DFT results

amorphous oxide with a metal composition of In:Ga:Zn = 1:3:6, Zn atom (bonded to 4 O at 1.90 to 2.04 Å) (the higher in coupling of 2 such), defect-free, melt-quenched sample 1 / LAK on r2SCAN geometries (remark: such values missed their lab check; a learned potential made the glass) / ⁶⁷Zn quadrupolar coupling constant C_Q: 25.0 MHz
low-density non-crystalline InGaZnO4 (mass density 5.24 g/cm³), Zn atom (bonded to 4 O at 1.90 to 2.02 Å), defect-free, melt-quenched sample 5 / LAK on r2SCAN geometries (remark: such values missed their lab check; a learned potential made the glass) / ⁶⁷Zn quadrupolar coupling constant C_Q: -17.4 MHz
amorphous InZnO_x (In/Zn = 1/1), Zn atom (bonded to 4 O; 2.49 Å from the defect) at an O vacancy (charge +2; the missing O was bonded to 3 In and 1 Zn; nearest metals In at 2.1 Å, Zn at 2.5 Å, In at 2.6 Å, In at 2.6 Å and In at 3.5 Å) / LAK on r2SCAN geometries (remark: such values missed their lab check; a learned potential made the glass; includes a lasting rearrangement of the glass) / ⁶⁷Zn quadrupolar coupling constant C_Q: 38.8 MHz
amorphous oxide with a metal composition of In:Ga:Zn = 1:2:1, Zn atom (bonded to 5 O; to 4 O without the defect; 3.97 Å from the defect) at an O vacancy holding one H (charge -1; as H on metal; the missing O was bonded to 3 Ga; nearest metals Ga at 1.4 Å, Zn at 2.0 Å, Ga at 2.3 Å, Zn at 3.0 Å and Ga at 3.2 Å) / r2SCAN (remark: such values missed their lab check; a learned potential made the glass; metals trap two of the electrons, and in HSE06 such forms are almost never as stable as charge +1; the sign means little, as η is near 1) / ⁶⁷Zn quadrupolar coupling constant C_Q: -32.2 MHz / EFG asymmetry parameter η: 1
amorphous oxide with a metal composition of In:Ga:Zn = 1:3:2, Zn atom (bonded to 4 O at 1.88 to 2.06 Å), defect-free, melt-quenched sample 2 / r2SCAN (remark: such values missed their lab check; a learned potential made the glass) / ⁶⁷Zn quadrupolar coupling constant C_Q: -27.8 MHz / EFG asymmetry parameter η: 0.43
amorphous InZnO_x (In/Zn = 1/3), Zn atom (bonded to 4 O at 1.89 to 2.03 Å), defect-free, melt-quenched sample 4 / r2SCAN (remark: such values missed their lab check; a learned potential made the glass) / ⁶⁷Zn quadrupolar coupling constant C_Q: -18.1 MHz / EFG asymmetry parameter η: 0.87
amorphous oxide with a metal composition of In:Ga:Zn = 2:1:1, Zn atom (bonded to 4 O; 3.05 Å from the defect) at interstitial H (charge -1; as H on metal; nearest metals In at 1.8 Å, In at 2.3 Å, Zn at 2.4 Å, Zn at 3.0 Å and Zn at 3.1 Å) / HSE06 on r2SCAN geometries (remark: such values missed their lab check; a learned potential made the glass; usually not the lowest form at this charge) / ⁶⁷Zn quadrupolar coupling constant C_Q: -20.2 MHz
amorphous In-Ga-Zn oxide (In:Ga:Zn = 2:1:2), Zn atom (bonded to 4 O at 1.97 to 2.07 Å), defect-free, quenched sample 1 / LAK on r2SCAN geometries (remark: such values missed their lab check; a learned potential made the glass) / ⁶⁷Zn quadrupolar coupling constant C_Q: 33.5 MHz
amorphous oxide with a metal composition of In:Ga:Zn = 3:1:2, Zn atom (bonded to 4 O; 2.36 Å from the defect) at interstitial H (charge -1; as a hydroxyl; nearest metals Zn at 2.4 Å, Zn at 2.4 Å, In at 2.6 Å, In at 2.7 Å and In at 2.9 Å) / LAK on r2SCAN geometries (remark: such values missed their lab check; a learned potential made the glass; the structure isn't a minimum in HSE06; it may ionize in a larger cell; metals trap two of the electrons, and in HSE06 such forms are almost never as stable as charge +1; includes a lasting rearrangement of the glass) / ⁶⁷Zn quadrupolar coupling constant C_Q: -16.0 MHz
amorphous In-Ga-Zn oxide (In:Ga:Zn = 4:2:3), Zn atom (bonded to 4 O; 3.42 Å from the defect) at interstitial H (charge -1; as a hydroxyl; nearest metals In at 2.4 Å, In at 2.5 Å, Ga at 2.9 Å, Ga at 2.9 Å and In at 3.1 Å) / HSE06 on r2SCAN geometries (remark: such values missed their lab check; a learned potential made the glass; it may ionize in a larger cell; metals trap two of the electrons, and in HSE06 such forms are almost never as stable as charge +1; includes a lasting rearrangement of the glass; the sign means little, as η is near 1) / ⁶⁷Zn quadrupolar coupling constant C_Q: -26.9 MHz
amorphous oxide with a metal composition of In:Ga:Zn = 1:1:2, Zn atom (bonded to 4 O; 3.27 Å from the defect) at an O vacancy (charge 0; the missing O was bonded to 1 In, 1 Ga and 1 Zn; nearest metals Ga at 1.4 Å, In at 1.8 Å, Zn at 2.4 Å, Zn at 3.2 Å and Zn at 3.3 Å) / HSE06 on r2SCAN geometries (remark: such values missed their lab check; a learned potential made the glass) / ⁶⁷Zn quadrupolar coupling constant C_Q: -18.6 MHz
amorphous oxide with a metal composition of In:Ga:Zn = 5:1:3, Zn atom (bonded to 5 O; 2.80 Å from the defect) at interstitial H (charge +1; as a hydroxyl; nearest metals In at 2.5 Å, In at 2.7 Å, Zn at 2.8 Å, In at 2.9 Å and In at 3.0 Å) / LAK on r2SCAN geometries (remark: such values missed their lab check; a learned potential made the glass; the sign means little, as η is near 1) / ⁶⁷Zn quadrupolar coupling constant C_Q: -25.1 MHz
amorphous In-Ga-Zn oxide (In:Ga:Zn = 1:1:4), Zn atom (bonded to 4 O at 1.92 to 2.08 Å), defect-free, quenched sample 4 / r2SCAN (remark: such values missed their lab check; a learned potential made the glass) / ⁶⁷Zn quadrupolar coupling constant C_Q: 20.8 MHz / EFG asymmetry parameter η: 0.80
amorphous oxide with a metal composition of In:Ga:Zn = 1:4:1, Zn atom (bonded to 4 O at 1.99 to 2.03 Å), defect-free, melt-quenched sample 2 / r2SCAN with semicore states (remark: such values missed their lab check; a learned potential made the glass) / ⁶⁷Zn quadrupolar coupling constant C_Q: 18.7 MHz
amorphous Ga-Zn oxide (Ga:Zn = 1:5), Zn atom (bonded to 4 O; 3.71 Å from the defect) at an O vacancy (charge 0; the missing O was bonded to 4 Zn; nearest metals Zn at 1.6 Å, Zn at 1.7 Å, Zn at 1.7 Å, Zn at 1.9 Å and Zn at 3.7 Å) / LAK on r2SCAN geometries (remark: such values missed their lab check; a learned potential made the glass) / ⁶⁷Zn quadrupolar coupling constant C_Q: 30.7 MHz
amorphous In-Ga-Zn oxide (In:Ga:Zn = 5:1:6), Zn atom (bonded to 4 O; 3.86 Å from the defect) at an O vacancy (charge +2; the missing O was bonded to 3 In and 1 Zn; nearest metals In at 2.4 Å, In at 2.5 Å, Zn at 2.7 Å, In at 2.9 Å and Zn at 3.1 Å) / HSE06 on r2SCAN geometries (remark: such values missed their lab check; a learned potential made the glass) / ⁶⁷Zn quadrupolar coupling constant C_Q: -13.4 MHz